TASK run on Si vacancy close to the SiO2/strained Si0.75Ge0.25(110) interface (in-plane lattice constant of Si), 8.7 Å deep in Si0.75Ge0.25, measured from interface 1, 4-fold coordinated by Si (remark: one site in one model; shallow levels aren't counted; a nearby site is lower; a lower state of another sort isn't counted) finished: stable charge with the Fermi level at the VBM of Si0.75Ge0.25 = 0.00 e, stable charge with the Fermi level at the CBM of Si0.75Ge0.25 = -2 e